r2SCAN+rVV10 predicts that an isolated slab with 8 metal-atom layers built from bulk P21/c Hf0.5Zr0.5O2 in the (011) orientation (Hf and Zr ordered in alternating planes, 3 × (O → 2 F) per face per 38 Å² surface cell) (remark: not checked against measurements) has a mean bond length of F bound to 4 cations (inside the film) of 2.41 Å and a mean Bader charge of F bound to 4 cations (inside the film) of -0.81 e.